Simulation summary

r2SCAN+rVV10 with HSE06 band edges run on cubic PbSe(100) contacted by CrB-type NiB(010) (remark: this method failed a lab check: a barrier's change between two metals on one substrate) finished: n-SBH = -0.10 eV
DFT-r2SCAN run on MgSiAsP [#24] finished: hole effective mass including the polaron correction = 0.46 mₑ
DFT-r2SCAN run on SrAu2O4 [I41/a] finished: Vzz(Au) = 11.4 ×10²¹ V/m², quadrupole asymmetry parameter for gold = 0.62
DFT-r2SCAN run on Ba₂RhIrN₂ [#47] finished: fraction of daylight transmitted by a 10-nm-thick film = 52 %
DFT-r2SCAN run on Ag6OsF12 [R-3], 189Os Mössbauer spectrum finished: Mössbauer quadrupole coupling of osmium = 3.17 mm/s, Vzz(Os) = 4.46 ×10²¹ V/m², quadrupole asymmetry parameter for osmium = 0.00
HSE06 + spin-orbit coupling run on BaY₂Si₃O₁₀ [#11], holes (remark: The holes are so heavy that they may hop rather than move in bands, which the calculation assumes) finished: highest power factor normalised by the relaxation time at 300 K = 7.9 ×10¹⁰ W/(m K² s), highest power factor normalised by the relaxation time at 600 K = 8.7 ×10¹⁰ W/(m K² s), highest power factor normalised by the relaxation time at 900 K = 8.5 ×10¹⁰ W/(m K² s)
DFT-r2SCAN run on ZnBeSe₂ [#26] finished: hole effective mass including the polaron correction = 0.69 mₑ
DFT-r2SCAN run on ordered Ba₀.₅Ca₀.₅Rh₂ [#216] finished: distance to the convex hull = 78 meV atom⁻¹
DFT-r2SCAN run on La2MnIr3Ge4 [P-4m2] finished: Vzz(Mn) = 0.83 ×10²¹ V/m²
DFT-r2SCAN run on RbCoUS3 [Cmcm] finished: Vzz(Rb) = 2.83 ×10²¹ V/m², quadrupole asymmetry parameter for rubidium = 0.82, abs(CQ) for Rb = 9.12 MHz, max. NQR freq. (Rb) = 5.05 MHz, Vzz(Co) = 4.49 ×10²¹ V/m², quadrupole asymmetry parameter for cobalt = 0.06
DFT-HSE06 run on PtS₂ (platinum(IV) sulfide) [#166], As at the S position (AsS) finished: trap level Et − Ev (0/−) = 0.76 eV, trap depth Ec − Et (0/−) = 1.32 eV
DFT-r2SCAN run on Mn(BH₄)₂ (manganese borohydride) [#142] finished: magnon energy bandwidth = 15 meV, maximum magnon velocity = 7.3 km/s
DFT-r2SCAN run on La₆RuIrAu₂ [#14], 197Au Mössbauer spectrum finished: quadrupole splitting ΔEQ of Au = -1.09 mm/s, Vzz(Au) = -9.68 ×10²¹ V/m², quadrupole asymmetry parameter for gold = 0.61
r2SCAN with HSE06 band edges run on monoclinic Sr₂ScSbO₆, Co at the Sc position (CoSc) (remark: further charges may be stable) finished: trap level Et − Ev (4+/2+) = 0.10 eV, trap level Et − Ev (2+/+) = 0.67 eV
HSE06 + spin-orbit coupling run on tetragonal cadmium diphosphide, electrons finished: S (900 K, doping 1e+18 cm⁻³) = -658 uV/K, S (900 K, doping 1e+19 cm⁻³) = -460 uV/K, S (900 K, doping 1e+20 cm⁻³) = -266 uV/K, S (900 K, doping 1e+21 cm⁻³) = -112 uV/K
r2SCAN shifted to the HSE06 gap run on Rb2AgBrF3 [Amm2] finished: refractive index at a wavelength of 589 nm = 1.05
DFT-r2SCAN run on Zr₄PtSi [#124] finished: distance to the convex hull = 31 meV atom⁻¹, atomization energy per atom = 6.31 eV atom⁻¹, DOS(EF) = 0.64 per eV per atom, unrenormalized Sommerfeld coefficient γ0 = 9.06 mJ/(mol K²)
DFT-r2SCAN run on Cu₂ZnSnSe₂S₂ [#42] finished: √⟨u²⟩ per Cartesian component for Cu at 298 K = 0.129 Å, √⟨u²⟩ per Cartesian component for Zn at 298 K = 0.112 Å, √⟨u²⟩ per Cartesian component for Sn at 298 K = 0.095 Å, √⟨u²⟩ per Cartesian component for Se at 298 K = 0.099 Å, √⟨u²⟩ per Cartesian component for S at 298 K = 0.098 Å
DFT-HSE06 run on TlAlGeS₃ [#11], Si at the Al position (SiAl) (remark: further charges may be stable) finished: trap level Et − Ev (+/−) = 0.94 eV, trap depth Ec − Et (+/−) = 0.17 eV
r2SCAN+rVV10 run on MnAuTe₄ [#12] finished: Vzz(Au) = -22.4 ×10²¹ V/m², quadrupole asymmetry parameter for gold = 0.15
DFT-r2SCAN run on SrCa₂Au₂ [#127], 197Au Mössbauer spectrum finished: quadrupole splitting ΔEQ of Au = 1.72 mm/s, Vzz(Au) = 15.4 ×10²¹ V/m², quadrupole asymmetry parameter for gold = 0.58
r2SCAN+rVV10 run on InAlTe3 [Cc] finished: root-mean-square displacement of tellurium atoms along a at 298 K = 0.125 Å, root-mean-square displacement of tellurium atoms along b at 298 K = 0.123 Å, root mean square atomic displacement (Te, ∥ c, 298 K) = 0.131 Å
r2SCAN + spin-orbit coupling run on CaLaFeO4 [C2221] finished: μ_orb of Fe (spins ∥ b) = 0.017 μB, Fe orbital magnetic moment (spin quantization axis along c) = 0.017 μB
r2SCAN+rVV10 run on K₂HgSnSe₄ [#121] finished: √⟨u²⟩ per Cartesian component for K at 298 K = 0.153 Å, √⟨u²⟩ per Cartesian component for Hg at 298 K = 0.168 Å, √⟨u²⟩ per Cartesian component for Sn at 298 K = 0.113 Å, √⟨u²⟩ per Cartesian component for Se at 298 K = 0.123 Å